Calculated properties

## amorphous InGaZnO_x (In/Ga/Zn molar ratio 3/1/1), O atom (of a hydroxyl; neighbours Zn at 1.98 Å (which has 4 O), In at 2.10 Å (5 O); H at 0.973 Å; 0.97 Å from the defect) at interstitial H (charge +1; as a hydroxyl; nearest metals Zn at 2.4 Å, In at 2.6 Å, In at 2.7 Å, In at 2.8 Å and In at 3.4 Å), 1 eV broadening, energy scale calibrated to ZnO's measured peak
r2SCAN with a full core hole results
remark: not checked against measurements; a learned potential made the glass
absorption cross-section at the only O K-edge peak: 1.52 Mb